Computed values

Rh2PtSn4 (C2/m); r2SCAN; resistivity times mean free path along worst axis: 32.4 ×10⁻¹⁶ Ω m²
La₂YNi₄Ga₂ (C2/m, monoclinic); r2SCAN; interband ε2 (0.5 eV): 85; interband ε2 (0.75 eV): 59; interband ε2 (1 eV): 37; interband ε2 (1.25 eV): 25; interband ε2 (1.5 eV): 22; interband ε2 (2 eV): 20
La3RhAl3Ge2 (P-62m); r2SCAN; permittivity at 633 nm (ε1): 11; permittivity at 633 nm (ε2): 24
YPt₂B (P6₂22, hexagonal); r2SCAN; reflectance (450 nm): 45 %; reflectance (550 nm): 49 %; reflectance (633 nm): 51 %; reflectance (650 nm): 50 %
ScZn₂Sn (P4/mmm, tetragonal); r2SCAN; nearest neighbours (Sc–Sn): 2.94 Å; nearest neighbours (Zn–Zn): 2.94 Å
YScPdAu (Amm2, orthorhombic); r2SCAN; volume: 21 Å³/atom
MgNbVO₆ (P4₂nm, tetragonal); r²SCAN shifted to the HSE06 gap; refractive index at 589 nm (across c): 2.81; refractive index at 589 nm (along c): 2.84
YBiNi₂O₆ (R3, rhombohedral); HSE06; calculated band gap: 2.2 eV
Fr₂YbCl₄ (I4/mmm, tetragonal); r²SCAN+rVV10 shifted to the HSE06 gap; refractive index at long wavelengths: 1.67; electronic permittivity: 2.79; refractive index at 589 nm: 1.71; birefringence at long wavelengths: 0.011; birefringence at 589 nm: 0.016; onset of direct absorption at 1 per μm: 3.35 eV
Y₂PtAl₈ (P4/mmm, tetragonal); r2SCAN; volume: 19 Å³/atom
Y₄SnTeSe₂ (P2/m, monoclinic); r²SCAN+rVV10; absorption of a small sphere in water (400 to 700 nm): 19 μm²/μm³; absorption of a small sphere in water (700 to 1350 nm): 14 μm²/μm³
Sr₁₀Al₄Si₆O (Immm, orthorhombic); r2SCAN; shear modulus: 32.1 GPa; Young's modulus: 77.4 GPa; Poisson ratio: 0.21; density: 3.26 g/cm³; hydrostatic bulk modulus: 43.9 GPa; universal anisotropy index: 0.07
Tl2Ca(SeO3)2 (C2/m); r²SCAN+rVV10; nearest neighbours (Se–O): 1.69 Å; nearest neighbours (Ca–O): 2.34 Å; nearest neighbours (Tl–O): 2.62 Å
ordered K₀.₈Na₀.₂I (R3̄m, rhombohedral); r²SCAN shifted to the HSE06 gap + SOC; onset of direct absorption at 1 per μm: 4.63 eV; calculated onset above band gap: 0.02 eV; onset of direct absorption at 10 per μm: 5.69 eV; direct absorption at 589 nm: 0.00 per μm; efficiency of an ideal solar cell 0.5 μm thick by direct absorption: 0.0 %
Ca₈NiIn₂ (C2/m, monoclinic); r2SCAN; mean Bader basin volume (Ca): 18.9 Å³; mean Bader basin volume (Ni): 61.6 Å³; mean Bader basin volume (In): 66.8 Å³
FrBCl₄ (Pmn2₁, orthorhombic); r²SCAN+rVV10; volume: 31 Å³/atom